When Si on Hf's site next to Zr on Hf's site in monoclinic HfO2 (space group P21/c) (charge +1, spin 1/2, about C1 symmetry, nucleus: Hf with 7 O at 2.02 to 2.39 Å, 2.07 Å from the atom with the most spin) is calculated with r2SCAN on HSE06 geometries, the spin-up minus spin-down electron count in the atom's Voronoi cell is -0.013 electrons.